{"compound": "Hf2 O8 Si1 Ti1", "space_group": "I-4m2, tetragonal", "system": "Sc dopant on a Ti site (ScTi), substitution level 1/4", "method": "r²SCAN+D3(BJ)-ATM", "remark": "doubtful: it includes the strain energy of another functional's geometry", "substitution energy [eV]": 3.0}
{"compound": "SnGe5", "space_group": "P1", "system": "Sb substituting for Sn (site 2 of 2), 1 in 6", "method": "MACE-MPA-0 (machine-learned potential)", "substitution energy [eV]": 0.3}
{"compound": "Ir1 Nb1", "space_group": "Pmma, orthorhombic", "system": "Ti dopant on a Nb site (TiNb) (site 2 of 2), substitution level 1/12", "method": "r²SCAN+SOC", "remark": "doubtful: it includes the strain energy of another functional's geometry", "substitution energy [eV]": -0.4}
{"compound": "Ga2 Mg1", "space_group": "I4/mmm, tetragonal", "system": "Zn dopant on a Mg site (ZnMg), substitution level 1/9", "method": "LDA", "remark": "doubtful: it includes the strain energy of another functional's geometry", "substitution energy [eV]": 0.3}
{"compound": "Au2 Nb1", "space_group": "P6/mmm, hexagonal", "system": "Co dopant on an Au site (CoAu), substitution level 1/18", "method": "SevenNet-l3i5 (machine-learned potential)", "substitution energy [eV]": 0.0}
{"compound": "Pt2 Se5 Ta1 Te1", "space_group": "Cm, monoclinic", "system": "Sb dopant on a Te site (SbTe), substitution level 1/6", "method": "rev-vdW-DF2", "remark": "doubtful: it includes the strain energy of another functional's geometry", "substitution energy [eV]": 0.5}
{"compound": "β-MoSi2", "space_group": "P6222", "system": "Sn substituting for Si, 1 in 18", "method": "MACE-MPA-0 (machine-learned potential)", "substitution energy [eV]": 2.5}
{"compound": "Se4 Ti3", "space_group": "P6₃/m, hexagonal", "system": "Ag dopant on a Ti site (AgTi), substitution level 1/12", "method": "PET-OMat-S (machine-learned potential)", "substitution energy [eV]": 2.8}
{"compound": "Br1 Cr1 Se1", "system": "S dopant on a Se site (SSe) in a sheet, substitution level 1/12", "method": "PET-OMat-S (machine-learned potential)", "substitution energy [eV]": -0.2}
{"compound": "Al1 H1 P1 Rb1", "space_group": "P6₃mc, hexagonal", "system": "Sn dopant on a P site (SnP), substitution level 1/18", "method": "LDA", "remark": "doubtful: it includes the strain energy of another functional's geometry", "substitution energy [eV]": 2.6}
{"compound": "Mo1 Se8 Ti2 W1", "space_group": "Imm2, orthorhombic", "system": "As dopant on a Se site (AsSe) (site 3 of 4), substitution level 1/16", "method": "r²SCAN", "remark": "doubtful: it includes the strain energy of another functional's geometry", "substitution energy [eV]": 2.0}
{"compound": "Ba2 Li2 S5 Zr1", "space_group": "C2/m, monoclinic", "system": "Pt dopant on a Li site (PtLi), substitution level 1/6", "method": "HSE06", "remark": "doubtful: it includes the strain energy of another functional's geometry", "substitution energy [eV]": 2.9}
{"compound": "As1 Ga3 In4 P6", "space_group": "R3m, rhombohedral", "system": "Ge dopant on a P site (GeP) (site 1 of 6), substitution level 1/18", "method": "rVV10", "remark": "doubtful: it includes the strain energy of another functional's geometry", "substitution energy [eV]": 1.0}
{"compound": "O4 Sn3", "space_group": "P2₁/c, monoclinic", "system": "Cu dopant on a Sn site (CuSn) (6-fold site), substitution level 1/12", "method": "HSE06", "remark": "doubtful: it includes the strain energy of another functional's geometry", "substitution energy [eV]": 5.4}
{"compound": "Al2 Cu1 O4", "space_group": "I4₁/amd, tetragonal", "system": "Cd dopant on a Cu site (CdCu), substitution level 1/4", "method": "MACE-MPA-0 (machine-learned potential)", "substitution energy [eV]": -1.1}
{"compound": "Al2GeSe", "space_group": "I-42d", "system": "S substituting for Se, 1 in 10", "method": "PBEsol", "substitution energy [eV]": -0.3}
{"compound": "Au1 Ba2", "space_group": "I4₁/amd, tetragonal", "system": "Zn dopant on an Au site (ZnAu), substitution level 1/8", "method": "PBEsol", "substitution energy [eV]": 1.6}
{"compound": "Sn3 Ti5", "space_group": "P6₃/mcm, hexagonal", "system": "La dopant on a Ti site (LaTi) (15-fold site), substitution level 1/20", "method": "r²SCAN", "substitution energy [eV]": 0.5}
{"compound": "Cu1 Pt1 Sn2 Zn3", "space_group": "P6₃/mmc, hexagonal", "system": "Mg dopant on a Sn site (MgSn), substitution level 1/12", "method": "r²SCAN+SOC", "remark": "doubtful: it includes the strain energy of another functional's geometry", "substitution energy [eV]": -0.8}
{"compound": "Mg4STe3", "space_group": "Pmn21", "system": "As substituting for S, 1 in 4", "method": "MS1", "remark": "doubtful: it includes the strain energy of another functional's geometry", "substitution energy [eV]": 3.2}
{"compound": "Au1 Ni2 Sn1", "space_group": "I4/mmm, tetragonal", "system": "Pb dopant on a Sn site (PbSn), substitution level 1/8", "method": "SG4", "remark": "doubtful: it includes the strain energy of another functional's geometry", "substitution energy [eV]": 1.2}
{"compound": "Mo3 Se4", "space_group": "R-3, rhombohedral", "system": "N dopant on a Se site (NSe) (3-fold site), substitution level 1/16", "method": "PBEsol", "substitution energy [eV]": 1.4}
{"compound": "Pt1 Te2", "space_group": "P-3m1, trigonal", "system": "Ni dopant on a Pt site (NiPt), substitution level 1/9", "method": "SevenNet-l3i5 (machine-learned potential)", "substitution energy [eV]": 0.7}
{"compound": "La1 Lu1 O6 Sc2", "space_group": "Imm2, orthorhombic", "system": "Y dopant on a Sc site (YSc), substitution level 1/6", "method": "PBEsol", "substitution energy [eV]": 0.7}